Computed values

crystal & system & method & remark & net Si GPC at 400 °C [atoms/nm²] & net Ti GPC at 400 °C [atoms/nm²] \\
\hline
thermal ALD of TiSi2 on Si/Ti-terminated C54-TiSi2(131) (axes a < b < c) from Ti(CH3CH(CH3)O)4, then SiHCl3, then H2 & doses: 10 Pa for 2 s then 100 Pa for 10 s then 100 Pa for 10 s, with 5 s purges & a mean-field microkinetic model on RPBE//rev-vdW-DF2 (worse than guessing on published processes) & this model missed its lab check; growth from the precursor alone may be false; the model has no sink for the precursor's carbon, so any that stays limits growth; some by-products' volatility is assumed; saturation is unsure, as dense layers rebuild the surface; no growth of TiSi2, with solid SiO2 favoured; that may be false, as this functional puts deposition too far uphill; the precursor alone deposits more if its residues can form a compound; a gap in growth may be false, as a full layer can jam in the model & -0.022 & -0.011 \\